Simulation summary

[HSE06 on r2SCAN geometries] amorphous InGaZnO4 generated with a cooling rate of 270 K/ps, Ga atom (bonded to 4 O; 2.28 Å from the defect) at interstitial H (charge -1; as H on metal; nearest metals Ga at 1.6 Å, Ga at 2.3 Å, In at 2.5 Å, Ga at 3.0 Å and Ga at 3.2 Å) (remark: such values missed their lab check; a learned potential made the glass; usually not the lowest form at this charge): ⁷¹Ga quadrupolar coupling constant C_Q = 24.7 MHz